DFT results

tetragonal HgIn2GeAs4 (space group I-4) by r2SCAN => formation energy -0.2 eV/atom
triclinic Ba2CaY2C3 (space group P-1) by r2SCAN => formation energy -0.2 eV/atom
monoclinic SrInRuO5 (space group P21/c) by r2SCAN => formation energy -1.8 eV/atom
monoclinic Al2RhSe5 (space group Pm) by r2SCAN+rVV10 => formation energy -0.8 eV/atom